Simulation summary

At the r2SCAN+rVV10 level, a free-standing (110) film of 16 cation layers cut from monoclinic (P21/c) Hf0.5Zr0.5O2 (Hf and Zr in alternate planes, bare) (remark: not checked against measurements) shows an effective coordination number in cation layer 7 (counted from the face with the higher vacuum level) of 6.7, an effective coordination number in cation layer 8 (counted from the face with the higher vacuum level) of 6.7, an effective coordination number in cation layer 9 (counted from the face with the higher vacuum level) of 6.7, an effective coordination number in cation layer 10 (counted from the face with the higher vacuum level) of 6.7, an effective coordination number in cation layer 11 (counted from the face with the higher vacuum level) of 6.7 and an effective coordination number in cation layer 12 (counted from the face with the higher vacuum level) of 6.7. According to r2SCAN+rVV10, a Pbcn ZrO2 (011) slab in vacuum (8 cation layers) (reference cell for hkl: 5.0 × 5.6 × 5.2 Å, adsorbate loading per face: 3 H2O per 38 Å²) (remark: not checked against measurements; the Pbcn crystal isn't quite a minimum; sensitive to the arrangement of H) has an effective coordination number in cation layer 7 (counted from the face with the higher vacuum level) of 5.6 and an effective coordination number in cation layer 8 (counted from the face with the higher vacuum level) of 5.6.